Computed values

formula	symmetry	case	functional	remark	result
W2MoSi6	C222	-1% uniaxial strain along [001]	optB88-vdW	-	lowest ω_opt(Γ) (< 0 if imaginary) 145.9 cm⁻¹
Mn2Fe2Co	Cm	+2.4% biaxial strain in the (001) plane	optB88-vdW	doubtful	net spin moment 0.3 Bohr magnetons per atom